DFT results

intermetallic CoAgAl4(11-20) in R-3m, rhombohedral (8.3-Å-thick slab) was studied in DFT (PBE), where its vacuum work function equals 4.4 eV.
Within DFT (PBE), a (11-20) slab of WN2 (tungsten nitride) in P6_3/mmc, hexagonal (7.3-Å-thick slab) is found to have a vacuum work function of 3.9 eV.
Na2LaLuO4 (sodium lanthanum lutetium oxide) in I-4m2, tetragonal was studied in DFT (PBE), where its density equals 6.011 g/cc, its mean nearest-neighbour distance equals 2.295 Å, its unit-cell parameter a equals 4.662 Å, its c-axis lattice parameter equals 10.78 Å, its average distance from La to its 6 nearest neighbors equals 2.419 Å and its average distance from Lu to its 6 nearest neighbors equals 2.290 Å.
Within DFT (LDA), PbGeCSi(11-20) in P3m1, trigonal (5.7-Å-thick slab) is found to have a calculated band-gap energy of 0.0 eV.
A (010) slab of PtGe2 (platinum germanide) in Pnnm, orthorhombic (15.7-Å-thick slab) was studied in DFT (PBEsol) (remark: doubtful: it includes the strain energy of another functional's geometry), where its surface energy σ equals 1.2 J/m2.
The Sc_{Mg} defect in Mg2OsH6 (magnesium osmium hydride) in Fm-3m, cubic (site fraction 1/8) was studied in vdW-DF-C09 (remark: doubtful), where its net magnetic moment of the simulation cell (spin only) equals 0.333 μB and its largest single-site spin moment (m_max) equals 0.102 μB.
Within DFT (PBEsol), a (110) slab of CdTe (cadmium telluride) (11.4-Å-thick slab) is found to have an electron affinity χ of 3.9 eV. Experimentally, CdTe (F-43m) has an electron affinity of 4.5 eV (300 K).
Within DFT (PBE), the Ga_{Zn} defect (site 3 of 5) in Zn5S4Se in Cm, monoclinic (site fraction 1/15) (remark: doubtful: the moment doesn't fit the electron count, so bands are partly filled on this k-mesh) is found to have a net magnetic moment of the simulation cell (spin only) of 0.875 μB and a largest single-site spin moment (m_max) of 0.195 μB.